DFT results

Fe3Co3Mg2C2 (P4mm, No. 99), lattice fixed to that of Fe3Co3Zn2C2 by PBEsol → average nearest-neighbor distance ⟨dNN⟩ 1.999 Å, mean distance between the magnesium site and the 12 closest atoms 2.622 Å
ordered CrSe0.5Te0.5 (P3m1, No. 156), lattice fixed to that of Mn2SeTe by PBE → average nearest-neighbor distance ⟨dNN⟩ 2.736 Å, mean distance between the chromium site and the 7 closest atoms 2.795 Å
Cu3TeS3Cl (R3m, No. 160), under biaxial strain of +1% in the (11-20) plane, other dimensions fixed by PBE → average nearest-neighbor distance ⟨dNN⟩ 2.340 Å, minimum distance from Cu to its nearest neighbors 2.297 Å, distance from copper to the furthest atom in its first coordination sphere 2.481 Å
BaO2 (Fm-3m) by PBEsol (remark: doubtful) → average nearest-neighbor distance ⟨dNN⟩ 2.647 Å, cell length a 6.113 Å, shortest interatomic distance involving Ba 2.647 Å
Fe3PdPtNi (P4mm, No. 99), lattice fixed to that of Fe3CoPtNi by PBEsol → average nearest-neighbor distance ⟨dNN⟩ 2.433 Å, mean distance between the palladium site and the 14 closest atoms 2.691 Å
Li4ScNbN4 (P2/m), -3% uniaxial strain along [100], other dimensions held by PBEsol → average nearest-neighbor distance ⟨dNN⟩ 2.019 Å, minimum distance from N to its nearest neighbors 1.960 Å, distance from nitrogen to the furthest atom in its first coordination sphere 2.210 Å
ordered Si2.5Ge0.5C2 (Cm, No. 8), [100], [010] shear strain component = +6.75% by PBE → average nearest-neighbor distance ⟨dNN⟩ 1.853 Å, minimum distance from C to its nearest neighbors 1.590 Å, distance from carbon to the furthest atom in its first coordination sphere 2.021 Å
PdPt (P4/mmm, No. 123), lattice fixed to that of PdNi by PBEsol → average nearest-neighbor distance ⟨dNN⟩ 2.590 Å, mean distance between the platinum site and the 12 closest atoms 2.613 Å
α-Ta5Si3 (I4/mcm), +1.6% biaxial strain in the (001) plane, other dimensions held by r2SCAN → average nearest-neighbor distance ⟨dNN⟩ 2.587 Å, minimum distance from Si to its nearest neighbors 2.432 Å, distance from silicon to the furthest atom in its first coordination sphere 2.968 Å
Ni3IrGe2Si2 (I4mm, No. 107), uniaxial ε_[110] = -3%, ε⊥ = 0 by PBE → average nearest-neighbor distance ⟨dNN⟩ 2.417 Å, minimum distance from Si to its nearest neighbors 2.435 Å, distance from silicon to the furthest atom in its first coordination sphere 2.467 Å
ordered Ta0.5Nb0.5N (P-6, No. 174), uniaxial ε_[0001] = +3%, ε⊥ = 0 by PBEsol → average nearest-neighbor distance ⟨dNN⟩ 2.083 Å, minimum distance from Nb to its nearest neighbors 2.184 Å, distance from niobium to the furthest atom in its first coordination sphere 2.191 Å
Ti2AgCu (P4mm, No. 99), [001], [100] shear strain component = +1.12% by PBEsol → average nearest-neighbor distance ⟨dNN⟩ 2.651 Å, minimum distance from Ag to its nearest neighbors 2.662 Å, distance from silver to the furthest atom in its first coordination sphere 3.241 Å
Sr2In3As3 (P4mm), on the lattice of Ca2In3As3 by PBEsol → average nearest-neighbor distance ⟨dNN⟩ 2.961 Å, mean distance between the strontium site and the 12 closest atoms 3.223 Å
ordered Sn0.25Si0.25Ge0.5 (Pm, No. 6), [001], [010] shear strain component = +1.5% by PBE → average nearest-neighbor distance ⟨dNN⟩ 2.487 Å, minimum distance from Sn to its nearest neighbors 2.630 Å, distance from tin to the furthest atom in its first coordination sphere 2.701 Å
LaY2LuO6 (Pm, No. 6), [001], [010] shear strain component = +6.75% by PBEsol → average nearest-neighbor distance ⟨dNN⟩ 2.247 Å, minimum distance from La to its nearest neighbors 2.295 Å, distance from lanthanum to the furthest atom in its first coordination sphere 2.753 Å
Ag2Cu3Al5 (C2/m), +4.5% shear strain between [001] and [010] by PBEsol → average nearest-neighbor distance ⟨dNN⟩ 2.470 Å, minimum distance from Ag to its nearest neighbors 2.630 Å, distance from silver to the furthest atom in its first coordination sphere 2.779 Å